DFT results

LaAu2GaSi in P4/nmm, (100) surface, 10.8 Å film | BLYP | calculated bandgap energy 0.0 eV
GeSi₃C₃Sn in Amm2, (010)-oriented surface, 10.3 Å film | HISS | calculated bandgap energy 0.0 eV
chalcopyrite copper indium ditelluride, nickel on the copper site, 1 in 10 | r²SCAN+rVV10 | ΔE_sub 0.6 eV
Zn4SeTe3 in Pmm2, neutral Te vacancy (site 2 of 2), 32-atom cell, from the pure elements | HSE06 | E_f 3.3 eV